Computed values

Crystal  System  Theory  Remark  Lower limit of the common logarithm of the Mo(110)-to-TiO2 uptake-rate ratio at 400 °C  Lower limit of the common logarithm of the Mo(110)-to-TiO2 uptake-rate ratio at 550 °C  Upper limit of the log10 uptake-rate ratio Mo(110)/TiO2 at 400 °C  Upper limit of the log10 uptake-rate ratio Mo(110)/TiO2 at 550 °C
pair of bare Mo(110) and, as its reference, amorphous TiO2 with 4.1 OH/nm²  initial uptake of MoCl5 after the inhibitor butanal (100 Pa; a full layer wherever it stays), precursor at 10 Pa  transition-state theory on r2SCAN+rVV10 (no better than guessing on published processes)  this method missed its lab check on sticking probabilities; first steps on ideal surfaces, not a film's selectivity; one patch of a glass that a learned potential made; the limits are for a further step that takes 1 s or no time; this approach missed its lab check on selectivity; uptake on Mo(110) is rough; uptake on TiO2 is rough  -2.6  -5.0  -1.4  -1.6